Computed values

[DFT (LDA)] orthorhombic Li₃Ag₂Cu (space group Amm2, orthorhombic) (remark: doubtful: it includes the strain energy of another functional's geometry): formation energy = -0.09 eV per atom
[hybrid DFT (HSE06)] rhombohedral Zn₅SSe₃Te (space group R3m, rhombohedral): formation energy = -0.81 eV per atom
[MACE-MPA-0 (machine-learned potential)] triclinic Rb₄Cd₄O₂SeS₃ (space group P1, triclinic): formation energy = -1.04 eV per atom
[AM05] NaLiBeGeSe4 (space group I-4): formation energy = -0.75 eV per atom
[DFT (PBEsol)] monoclinic Sc₆P₂As₃Sb (space group C2/m, monoclinic): formation energy = -1.36 eV per atom
[DFT (r2SCAN)] monoclinic Sc₆IrRh₃Cu₂ (space group Cm, monoclinic): formation energy = -0.82 eV per atom
[DFT (r2SCAN)] BaSr5Sn2Te8 (space group Amm2): formation energy = -1.58 eV per atom
[rVV10] PtNiSb4 (space group P2/m) (remark: doubtful: it includes the strain energy of another functional's geometry): formation energy = -0.24 eV per atom
[PET-OMAD-S+D3(BJ) (machine-learned potential)] triclinic Si₂Te₂I (space group P1̄, triclinic), two-dimensional structure, 1-layer slab: formation energy = -0.03 eV per atom
[DFT (PBEsol)] CsAu2P (space group Cmcm): formation energy = -0.39 eV per atom
[optB86b-vdW] tetragonal Au₂Ag (space group I4/mmm, tetragonal) (remark: doubtful: it includes the strain energy of another functional's geometry): formation energy = -0.04 eV per atom
[SevenNet-l3i5 (machine-learned potential)] tetragonal La₄InSnGe₄ (space group P4/m, tetragonal): formation energy = -0.80 eV per atom
[r²SCAN+D3(BJ)] monoclinic Pt₅Se₉Te (space group Cm, monoclinic): formation energy = -0.43 eV per atom
[DFT (PBEsol)] orthorhombic Pd₄Se (space group Fdd2, orthorhombic): formation energy = -0.10 eV per atom
[rev-vdW-DF2] triclinic AuN₂Se (space group P1̄, triclinic): formation energy = 0.00 eV per atom
[DFT (r2SCAN)] tetragonal YbFe₄Ge₂ (space group P4₂/mnm, tetragonal) (remark: doubtful: it includes the strain energy of another functional's geometry): formation energy = -0.13 eV per atom
[DFT (r2SCAN)] Ta3W2Mo (space group P3m1): formation energy = -0.07 eV per atom
[DFT (PBEsol)] MgNiP (space group P4/nmm): formation energy = -0.65 eV per atom
[r²SCAN+SOC] orthorhombic PtPd₅GeSi₂ (space group Amm2, orthorhombic) (remark: doubtful: it includes the strain energy of another functional's geometry): formation energy = -0.61 eV per atom
[rVV10] monoclinic TiMnS₄ (space group P2/m, monoclinic): formation energy = -1.04 eV per atom
[PET-MAD-S 1.6 (machine-learned potential)] monoclinic Sr₃LaAg₂Zn₂ (space group Cm, monoclinic): formation energy = -0.26 eV per atom
[hybrid DFT (HSE06)] Cr2In4SeS7 (space group Cm) (remark: doubtful: it includes the strain energy of another functional's geometry): formation energy = -0.71 eV per atom
[DFT (r2SCAN)] rhombohedral Sr₂RuGa (space group R3m, rhombohedral): formation energy = -0.23 eV per atom
[PET-OMat-S (machine-learned potential)] hexagonal Y₂HfZrZn₁₂ (space group P6̄m2, hexagonal): formation energy = -0.28 eV per atom